DFT results

According to RPBE//r2SCAN+rVV10, the reaction O(surface) + 2 HF(g) → 2 F(surface) + H2O(g) on F-containing a-HfO₂ after O → 2 F exchange at 2.5 O/nm² (rearranged structure) (1.20 nm² cell) (remark: not checked against measurements; a rebuilt layer, which a real surface needn't reach; one patch of a glass that a learned potential made; the slab may be too thin) has an average ΔE of reaction over the coverage range from zero to the present coverage of -1.30 eV and an average ΔE of reaction over the coverage range from 1.7 per nm² to the present coverage of -2.16 eV.
At the DD-PBE0 on HSE06 geometries level, chromium at an interstitial site in silicon (charge +1, spin 5/2, about Td symmetry, nucleus: Si with 4 Si at 2.36 Å, 6.09 Å from the atom with the most spin, mean of 24 alike) (remark: the isotropic part lacks core polarization) shows an isotropic ²⁹Si hyperfine parameter A_iso of -0.69 MHz and a ²⁹Si anisotropic hyperfine parameter b (with A∥ = a + 2b) of -0.14 MHz.